An As atom occupying a P lattice site in a sheet of AgF12P2 (1 in 6) was studied in MS-PBEl (remark: doubtful: the average over energy may be far from the value at the Fermi level itself, and can even change the other way), where its mean density of states in a window of roughly ±0.4 eV centred on EF equals 0.189 states/eV per atom. Within DFT-r2SCAN, a Hg atom occupying a Ga lattice site in cubic Ba2Ga6IrRu (Fm-3m, #225) (1 in 24) is found to have a mean density of states in a window of roughly ±0.4 eV centred on EF of 0.387 states/eV per atom. Within r²SCAN+D3(BJ), a neutral vacancy on the Ru sublattice in trigonal Ga3Rh2Ru (P-3m1, #164) (36-atom cell) is found to have a mean density of states in a window of roughly ±0.4 eV centred on EF of 0.265 states/eV per atom. Within DFT-HSE06, a neutral Co-on-Cr antisite in CoCrFeO4 (Imma) (28-atom cell) (remark: not the ground state) is found to have a mean density of states in a window of roughly ±0.4 eV centred on EF of 0.024 states/eV per atom, a spin polarization ratio near the Fermi energy of -79.31 %, a total magnetic moment per cell of 45 μ_B and a max. atomic spin moment ms of 4.032 μ_B.